Calculated properties

o-Hf₀.₅Zr₀.₅O₂ (Pca2₁, polar), (101)-oriented film, ε = -3% (biaxial), one Hf₁₆Zr₁₆O₆₄ special quasirandom structure, monodomain, x1 along the long cell axis, x3 along P referenced to fluorite
functional: r2SCAN+rVV10
remark: not checked against measurements
effective piezoelectric coefficient d33,f of a clamped film along the film normal: -6.91 pm/V

Ga dangling bond (backed by two As and one O) with Si in place of the Ga near the interface of Al2O3 on cation-terminated In0.5Ga0.5As(001), 0.4 Å deep in In₀.₅Ga₀.₅As, from interface 1 at its cation-terminated top (001) face bordering Al₂O₃
functional: HSE06
remark: one site in one model; the defect moves or rebonds away from this site
total spin magnetisation in charge state +2: 0.00 μB
shortest bond length of the Si atom, to O, charge state +2: 1.575 Å
intrinsic atomic orbital (IAO) partial charge of Si in charge state +2: 0.97 e

a-Ga-Zn-O (Ga:Zn = 1:2) containing an H_i defect, Δμ = 0 relative to ½H₂, E_F = CBM, sample 4 with 156 atoms
functional: HSE06 (relaxed in HSE06)
remark: a learned potential made the glass; the activation energy is too high, to judge by measurements
E_form,min + E_mig (long-range), charge +1: 0.71 eV

Ta₂Be in I4/mcm
functional: r2SCAN + Boltzmann transport
remark: this method missed its lab check; the mean free path is too short for Boltzmann transport to be reliable
ρ_ph along the a axis at 373 K: 47.1 μΩ·cm
ρ_ph along the c axis at 373 K: 29.5 μΩ·cm
ρ_ph,avg at 373 K (average over directions): 39.3 μΩ·cm

Al2O3 on 4H-SiC(0001), O atom (bonded to 3 Al at 1.74 to 1.84 Å; 4.1 Å into the amorphous Al2O3 from the interface at the C face (000-1) of 4H-SiC) in a stack
functional: PBEsol ΔSCF on HSE06 geometries
remark: atoms' shifts narrowly missed their lab check; one small model of the interface
O 1s binding energy shift relative to the average inside the amorphous Al₂O₃: -0.52 eV
O 1s binding-energy shift in the initial-state approximation, referenced to the mean line inside the amorphous Al₂O₃ layer: -0.50 eV
final-state (relaxation) component of the O 1s chemical shift referenced to the mean peak position inside the amorphous Al₂O₃: -0.02 eV

a-InZnO (In:Zn = 1:3), Zn atom (neighbours O at 1.91, 1.97, 2.04 and 2.41 Å; H at 1.81 Å; nearest metal Zn at 2.83 Å; 1.81 Å from the defect) at an O vacancy holding two H (charge +1; as two H on metals; the missing O was bonded to 1 In and 3 Zn; nearest metals In at 1.9 Å, Zn at 2.1 Å, Zn at 2.2 Å, Zn at 2.4 Å and In at 3.3 Å)
functional: HSE06 on r2SCAN geometries
remark: a learned potential made the glass; the structure isn't a minimum in HSE06; this form is never the stable one in HSE06
N_s↑ − N_s↓ in the atom's PAW sphere: -0.014 electrons
spin-up minus spin-down p occupancy of the atom's PAW sphere: 0.001 electrons
d spin density integrated over the atom's PAW sphere: 0.055 electrons

m-hafnium dioxide, substitutional carbon impurity at the oxygen site complexed with the hydrogen interstitial, 3-fold Hf-coordinated O site, mean distance 2.08 Å, total magnetic moment 1 μB for q = +2 and 0 μB for q = +1
functional: HSE06
remark: it has rearranged away from the named sites; one charge is never the lowest (negative U); the host also self-traps holes; such energies were too low in their lab check
vertical emission energy for radiative hole capture at charge state +1: 1.29 eV
vertical excitation energy from the VBM to the defect level, initial charge state +2: 3.57 eV

CH₃O adlayer on the Al-terminated RuAl(100) surface, simulation cell of 1.07 nm² in the surface plane
functional: rev-vdW-DF2
remark: not checked against measurements; the surface itself rearranges; at best metastable in rev-vdW-DF2; a forced packing, past saturation; may be far too high, as forms that rebuild the surface were set aside
average formation energy per adsorbate at a coverage of 14.0 nm⁻², relative to gas-phase CH₄, H₂O and H₂: 0.89 eV
average formation energy per adsorbate at a coverage of 14.9 nm⁻², relative to gas-phase CH₄, H₂O and H₂: 1.14 eV